{"compound": "TiTaCu5Pt", "space_group": "Pmm2", "method": "GGA-PBEsol", "remark": "without LO-TO splitting", "highest-frequency Γ mode without LO–TO splitting [cm^-1]": 272}
{"compound": "W2MoTe6", "space_group": "C2/m", "method": "r²SCAN+rVV10", "atomic volume [Å3/atom]": 26.1}
{"compound": "MnFePdNi5", "space_group": "Amm2", "method": "HSEsol", "calculated E_gap [eV]": 0.00}
{"compound": "Mg2CdZnO4", "space_group": "P3m1", "system": "+1.2% biaxial strain parallel to (0001)", "method": "HISS", "calculated smallest valence-to-conduction band gap at the same k-point [eV]": 3.038, "hole eff. mass (directional harmonic avg.) [m₀]": 1.259}
{"compound": "MgRuO4", "space_group": "I41/amd", "method": "r²SCAN", "hole eff. mass (directional harmonic avg.) [m₀]": 2.061, "largest local spin magnetic moment μ_spin [Bohr magnetons]": 1.015, "median photon energy of the optical transitions [eV]": 4.309}
{"compound": "TiWCo4Ag2", "space_group": "P-4m2", "method": "r²SCAN", "electronic density of states near the Fermi level (within about 0.2 eV) [states/eV per atom]": 0.425}
{"compound": "La3YSc2O9", "space_group": "P3m1", "system": "in the La3YLu2O9 lattice", "method": "GGA-PBEsol", "calculated smallest valence-to-conduction band gap at the same k-point [eV]": 3.402}
{"compound": "Al4Ni3Ag", "space_group": "P-4m2", "method": "GGA-PBEsol", "atomic volume [Å3/atom]": 13.2}
{"compound": "ordered Mg0.75Zn0.25O", "space_group": "Pmmm", "system": "+2% biaxial strain parallel to (100)", "method": "PET-OMat-S+D3(BJ) (machine-learned potential)", "atomic volume [Å3/atom]": 9.8}
{"compound": "Rb2PbBr2I2", "space_group": "I4/mmm", "method": "LAK", "ΔEf [eV/atom]": -1.61}
{"compound": "Ba2Sr4N3H3", "space_group": "C2/m", "system": "+1.5% biaxial strain in (010), no Poisson relaxation", "method": "GGA-PBEsol", "calculated smallest valence-to-conduction band gap at the same k-point [eV]": 1.727}
{"compound": "La2CoAg", "space_group": "R3m", "method": "PET-OMat-S (machine-learned potential)", "bulk modulus B [GPa]": 43}